{"formula": "MgCdHgSeTe2", "sg": "P1", "xc": "hybrid DFT (HSE06)", "average volume per atom [Å^3/atom]": 32.4}
{"formula": "Ge3SiO8", "sg": "Cmmm", "xc": "LAK", "average volume per atom [Å^3/atom]": 9.1}
{"formula": "CdZn3TeSe3", "sg": "Pm", "xc": "HISS", "average volume per atom [Å^3/atom]": 25.4}
{"formula": "GaInAlBAs4", "sg": "Pm", "xc": "PET-OMAD-S (machine-learned potential)", "average volume per atom [Å^3/atom]": 21.4}
{"formula": "PtSrP", "sg": "P6_3/mmc", "xc": "TPSS", "average volume per atom [Å^3/atom]": 22.1}
{"formula": "PB3O6", "sg": "C2", "xc": "DFT (LDA)", "average volume per atom [Å^3/atom]": 9.8}
{"formula": "Hf2CSn", "sg": "R3m", "xc": "DFT (LDA)", "average volume per atom [Å^3/atom]": 16.6}
{"formula": "ZrHfCl4", "sg": "Pm", "xc": "r²SCAN+D3(BJ)", "average volume per atom [Å^3/atom]": 21.1}
{"formula": "Hf2SnS5Se", "sg": "P3m1", "xc": "r²SCAN+D3(BJ)", "average volume per atom [Å^3/atom]": 23.0}
{"formula": "Al3GaP2Sb2", "sg": "P-4m2", "xc": "r²SCAN+D4+SOC", "average volume per atom [Å^3/atom]": 24.3}
{"formula": "Al5RuNbTi", "sg": "P4/mmm", "xc": "BEEF-vdW", "average volume per atom [Å^3/atom]": 15.6}
{"formula": "HgPb3Se2Te2", "sg": "R3m", "xc": "GFN1-xTB (tight binding)", "average volume per atom [Å^3/atom]": 27.2}